Compound, Symmetry, Case, Theory, Remark, Enthalpy of formation [eV per atom], measured
TiPtCuAu, No. 119, -, OFR2, doubtful: it includes the strain energy of another functional's geometry, -0.46, -
Zn2VS4, No. 82, -, DFT-PBEsol, -, -0.66, -
AgAuIn2, No. 14, "superlattice, 2/2 stacking", DFT-PBEsol, -, -0.13, -
Ti4Zn2ON, No. 12, "superlattice, 2/2 stacking", SevenNet-0 (machine-learned potential), -, -1.22, -
Pt3PdCoNiGe6, Pm, -, hybrid DFT (HSE06), -, -0.35, -
K2ZrTiO6, P2/m, 2 + 2 superlattice, hybrid DFT (HSE06), -, -2.46, -
yttrium sulfide fluoride (YSF), No. 12, -, PET-MAD-S 1.6 (machine-learned potential), -, -3.32, -
RuIrNi4Al2C, No. 99, "superlattice, 1/1 stacking", SCAN+rVV10, -, -0.37, -
SrAu2Sn2, No. 129, -, DFT-PBEsol, -, -0.61, -
yttrium diselenide (YSe2), No. 71, -, DFT (LDA), doubtful: it includes the strain energy of another functional's geometry, -1.61, -
Ba2Cd, No. 139, -, PBEsol+D3(BJ), doubtful: it includes the strain energy of another functional's geometry, -0.15, -
In2N, P63mc, -, LAK, doubtful: it includes the strain energy of another functional's geometry, 0.22, -
Zr4C, No. 221, -, hybrid DFT (HSE06), doubtful: it includes the strain energy of another functional's geometry, -0.29, -
MoWAg2CuAl3, No. 6, "superlattice, 2/2 stacking", PET-MAD-S 1.6 (machine-learned potential), -, 0.18, -
Li4CaPbP2H2, No. 38, "superlattice, 1/1 stacking", hybrid DFT (HSE06), doubtful: it includes the strain energy of another functional's geometry, -0.54, -
SrNiCuAu, Pm, 1 + 1 superlattice, DFT (r2SCAN), -, -0.23, -
MgCdZn2Se4, No. 25, -, vdW-DF-C09, doubtful: it includes the strain energy of another functional's geometry, -0.74, -
Zr2MnZn, P4/mmm, -, DFT (r2SCAN), -, -0.13, -
NaCuBrI, No. 156, -, DFT (r2SCAN), -, -1.01, -
L12 Pt3Ag, Pm-3m, -, DFT (LDA), doubtful: it includes the strain energy of another functional's geometry, 0.05, -
NdPt2Si2, I4/mmm, -, MACE-MPA-0 (machine-learned potential), -, -1.04, -
PdCuSe4, No. 10, -, DFT (r2SCAN), -, -0.20, -
W3Pb, Pm-3n, -, PET-OMAD-S (machine-learned potential), -, 0.80, -
rock-salt lead(II) selenide, -, -, RPA@r²SCAN, -, -0.64, formation enthalpy = -102.9 kJ/mol (298 K)